crystal, case, functional, remark, length of the shortest oxygen–hafnium bond [Å], longest O–Hf bond length [Å], O(surface)-B(adsorbate) bond distance [Å]
amorphous HfO2 with 6.7 OH per nm², "surface O atom (bonded to 2 Hf, and to B of the adsorbate; 1.6 Å below the adsorbate-free surface's top heavy atom) beside intact adsorbed BCl3, coverage 0.84 per nm²", r2SCAN+rVV10, "one small patch, and a learned potential made the glass; a bond of the surface opens", 2.15, 2.24, 1.40